Calculated properties

According to hybrid DFT (HSE06), an H interstitial near the Al2O3/In0.5Ga0.5As(110) interface (8.0 Å into the In0.5Ga0.5As from interface 2, the lower (110) face of In0.5Ga0.5As against Al2O3, bonded to 1 As at charge +1, bonded to 1 Ga at charge -1) (remark: one site in one model; one charge is only metastable; this method missed its lab check) has a Franck–Condon (vertical) charge transition level, 0 → +1, above the In0.5Ga0.5As valence band edge of 0.69 eV, a Franck-Condon shift in the final state of the 0 → +1 charge transition of 0.39 eV and a total mass-weighted displacement, +1/0 of 3.4 amu^½ Å.
At the hybrid DFT (HSE06) level, Ga-for-As substitution near the interface of pseudomorphic In0.5Ga0.5As on InP(001) (1.0 Å into the In0.5Ga0.5As from interface 1, at a site bonded to 1 Ga + 3 In) (remark: one site in one model; not converged with the cell's size; this method missed its lab check) shows a Franck–Condon (vertical) charge transition level, 0 → -1, above the In0.5Ga0.5As valence band edge of 0.72 eV, a Franck-Condon shift in the final state of the 0 → -1 charge transition of 0.25 eV, a Franck–Condon (vertical) charge transition level, -1 → 0, above the In0.5Ga0.5As valence band edge of 0.26 eV, a Franck-Condon shift in the final state of the -1 → 0 charge transition of 0.21 eV and a total mass-weighted displacement, 0/-1 of 3.8 amu^½ Å.